DFT results

* [Hf(C2H4NO2)(OH)(H2O)4]²⁺ complex in water, pentagonal bipyramidal, singlet, ligand bound by 1 O on N and 1 carbonyl O, protonated at amide N; ligand, in any protonation state: acetohydroxamate: B3LYP-D4/C-PCM with no outer waters bond length from Hf to the ligand's O on N 2.121 Å, bond length between hafnium and the ligand's carbonyl O 2.176 Å, Hf–OH bond length 1.928 Å, shortest Hf–OH2 bond length 2.245 Å, Hf–H2O bond length (max) 2.292 Å